{"compound": "GaAgLa", "space_group": "C2/m", "method": "r2SCAN meta-GGA", "second-order elastic constant C46 [GPa]": 4.1}
{"compound": "Pt₅Ni₄W", "space_group": "P4/mmm", "method": "r2SCAN meta-GGA", "second-order elastic constant C11 [GPa]": 406, "second-order elastic constant C12 [GPa]": 146, "second-order elastic constant C13 [GPa]": 193, "second-order elastic constant C33 [GPa]": 316, "second-order elastic constant C44 [GPa]": 138, "second-order elastic constant C66 [GPa]": 85.9}